Compound; Symmetry; System; Functional; Remark; Substitution energy [eV]
triclinic Mo3NbSe7Te; P1; Al_Mo defect (next to 5 Se and 1 Te), 1/6 substitution; PET-OMAD-S (machine-learned potential); doubtful: it includes the strain energy of another functional's geometry; 2.22